When monoclinic Pm5Ni2 (C2/c) is calculated with DFT-r2SCAN, the mean atomic volume is 27 A^3/atom.
We ran G0W0 from r²SCAN on monoclinic SnTa2O6 (C2/c) and found that its calculated Eg,dir − Eg (G0W0, no excitonic effects) is 0.03 eV.
When a hexagonal LiGa2(0001) slab (P6222) is calculated with DFT-r2SCAN, the surface energy per unit area is 0.4 J m⁻².
We ran DFT-r2SCAN on TlAgZn2As2Se6 (I222) and found that its ΔHf is -0.4 eV/atom.
When tetragonal ScTaCo2Bi2 (I-42d) is calculated with DFT-PBEsol, the bulk modulus B is 134 GPa.
When Mo2Os2N (P-6m2) is calculated with vdW-DF-cx, the ΔHf is -0.3 eV/atom.
When monoclinic ordered KSn0.5Si1.5As3 (C2/c) is calculated with DFT-r2SCAN, the mean atomic volume is 27 A^3/atom.
We ran DFT-r2SCAN on orthorhombic Li3CaMgGe4 (Amm2) and found that its bulk modulus B is 40 GPa.
We ran DFT-HSE06 on hexagonal GeTe (P63mc) (carriers: holes) and found that its HSE06 hole effective mass along the lightest direction is 0.17 mₑ, its largest principal hole effective mass (HSE06) is 0.69 mₑ, its assured HSE06 hole DOS effective mass is 0.56 mₑ, its valence-band Nv*K* at the HSE06 level is 4.0, its assured p-type complexity factor at the HSE06 level is 4.0 and its minimum same-k energy spacing between the topmost valence band and the next near the valence band maximum in HSE06 is 0.16 eV.
When Li2AuAlSb2 (I-42d) is calculated with DFT-HSE06, the calculated minimum vertical gap between the valence and conduction bands is 1.00 eV, the density ρ is 6.12 g/cc and the formation energy ΔEcp relative to the most competing phases is 60 meV per atom.
We ran DFT-PBEsol on tetragonal Zr4Mo (I4/m) and found that its ΔHf is 0.0 eV/atom.
When orthorhombic RhIr3O8 (Cmmm) (spin-orbit: if heavy) is calculated with the Boltzmann equation for a metal (on r²SCAN's electron-phonon coupling, with PBEsol's spin-orbit correction), the ρph(300 K) is 21.22 μΩ cm, the electrical resistivity due to phonon scattering at 300 K in the direction of highest conductivity (r²SCAN plus any spin-orbit coupling correction) is 17.35 μΩ cm, the ρ_max/ρ_min over directions (r2SCAN, SOC-corrected where applicable) is 1.39, the r2SCAN electron mean free path at 300 K, including any spin-orbit correction is 9.8 nm, the r2SCAN Drude scattering time τ of electrons at 300 K, including any SOC correction is 33.7 fs and the line resistivity at 8 nm linewidth and 300 K (square cross-section, r2SCAN with any spin-orbit coupling correction) is 35.4 μΩ cm.